Task: estimate the r²SCAN result for Y$_2$NiGa$_{10}$ (I4/mmm).
Answer: ⟨ε$_2$^inter⟩ (800–2500 nm) 43

Task: estimate the r²SCAN result for Y2ScCuAl3Ge2 (Amm2).
Answer: ⟨ε$_2$^inter⟩ (800–2500 nm) 24